First-principles data

C₂H₈Cl₃MnN in P2₁/c
functional: r2SCAN+rVV10
shear modulus: 6.8 GPa
Young's modulus: 18.2 GPa
Poisson ratio: 0.33
density: 1.97 g/cm³
hydrostatic bulk modulus: 16.7 GPa
universal anisotropy index: 1.8

Ag₂InGaS₄ in I4̄
functional: r2SCAN meta-GGA
shear modulus: 17.3 GPa
Young's modulus: 47.5 GPa
Poisson ratio: 0.37
density: 4.76 g/cm³
hydrostatic bulk modulus: 63.2 GPa
universal anisotropy index: 0.87

BaAg₂AsSe₄ in I222
functional: r2SCAN+rVV10
shear modulus: 10.2 GPa
Young's modulus: 28.2 GPa
Poisson ratio: 0.38
density: 5.77 g/cm³
hydrostatic bulk modulus: 37.4 GPa
universal anisotropy index: 1.5

Zr₂W₃Si₄ in P2₁/c
functional: r2SCAN meta-GGA
shear modulus: 104 GPa
Young's modulus: 269 GPa
Poisson ratio: 0.29
density: 10 g/cm³
hydrostatic bulk modulus: 212 GPa
universal anisotropy index: 0.12